Simulation summary

According to r2SCAN, RbNdO2 [R-3m] has a mean phonon frequency (Rb) of 90 cm-1, a mean phonon frequency (Nd) of 138 cm-1 and a mean phonon frequency (O) of 326 cm-1.
According to r2SCAN, trigonal Ag₅MgSbO₆ [P3̄1c] (300 K) has a frequency below which heat is carried in 100 nm grains (50%) of 67 cm-1 and a frequency below which heat is carried in 100 nm grains (90%) of 320 cm-1.
According to r2SCAN+U, tetragonal LaUO₂Cl₂ [P4mm] (600 K) has a lattice thermal conductivity (a) of 2.3 W/(m K), a lattice thermal conductivity (b) of 2.3 W/(m K) and a lattice thermal conductivity (c) of 0.86 W/(m K).
According to r2SCAN and r2SCAN+rVV10, BiCuP2Se6 [R-3] has an electronic permittivity of 9.28, an ionic permittivity of 5.75, a refractive index of 3.05, a birefringence of 0.799, a reflectance below the gap of 0.256 and an electronic polarisability of 44.2 Å³ per formula unit.